Computed values

CuAl$_{2}$ (P$\bar{3}$m1) (+1.5% biaxial strain in the (11-20) plane) was studied in EAM (force field) (remark: doubtful: it relaxed to a cell whose proportions differ from the given one's by over 8%), where its energy relative to the unstrained cell equals 3.359 meV/atom and its mean in-plane stress, positive in tension equals 2.313 GPa.
SnGe$_{2}$SiO$_{8}$ (C2) (+3% biaxial strain in the (100) plane) was studied in DFT (PBEsol), where its energy relative to the unstrained cell equals 2.316 meV/atom and its mean in-plane stress, positive in tension equals 1.087 GPa.
orthorhombic GeS (Pnma) (+3.6% biaxial strain in the (100) plane) was studied in rev-vdW-DF2, where its energy relative to the unstrained cell equals 14.41 meV/atom and its mean in-plane stress, positive in tension equals 2.885 GPa.
Within DFT (PBEsol), Zn$_{2}$MgO$_{3}$ (Imm2) (+2.4% uniaxial strain along [001]) is found to have an energy relative to the unstrained cell of 1.184 meV/atom.
Zn$_{2}$SSe (P3m1) (+1% biaxial strain in the (0001) plane) was studied in Stillinger-Weber (force field), where its energy relative to the unstrained cell equals 1.767 meV/atom and its mean in-plane stress, positive in tension equals 1.312 GPa.
Within EAM (force field), Mo$_{6}$TaTi (P4/mmm) (+1% uniaxial strain along [100]) is found to have an energy relative to the unstrained cell of 1.360 meV/atom and a uniaxial stress, positive in tension of 2.753 GPa.
AlSc$_{3}$Y$_{2}$N$_{6}$ (P3m1) (+1.5% biaxial strain in the (0001) plane) was studied in DFT (LDA), where its energy relative to the unstrained cell equals 7.066 meV/atom and its mean in-plane stress, positive in tension equals 6.621 GPa.
Within PET-OMat-S (machine-learned potential), Au$_{2}$LiNaGe$_{2}$ (Imm2) (+2.4% biaxial strain in the (100) plane) is found to have an energy relative to the unstrained cell of 3.895 meV/atom and a mean in-plane stress, positive in tension of 1.098 GPa.
Within PET-OMAD-S (machine-learned potential), Al$_{3}$Ag (P4/mmm) (-2% biaxial strain in the (001) plane) is found to have an energy relative to the unstrained cell of 7.565 meV/atom and a mean in-plane stress, positive in tension of -3.816 GPa.
SnGe$_{5}$Si$_{2}$ (R3m) (-1.5% biaxial strain in the (0001) plane) was studied in PET-OMAD-S (machine-learned potential), where its energy relative to the unstrained cell equals 4.704 meV/atom and its mean in-plane stress, positive in tension equals -2.197 GPa.
GeSi$_{7}$C$_{8}$ (P3m1) (-1.5% uniaxial strain along [0001]) was studied in PET-OMat-S (machine-learned potential), where its energy relative to the unstrained cell equals 3.953 meV/atom and its uniaxial stress, positive in tension equals -7.920 GPa.
Within PET-OMAD-S (machine-learned potential), NbAs (I4$_{1}$md) (+1% biaxial strain in the (001) plane) is found to have an energy relative to the unstrained cell of 2.933 meV/atom and a mean in-plane stress, positive in tension of 2.703 GPa.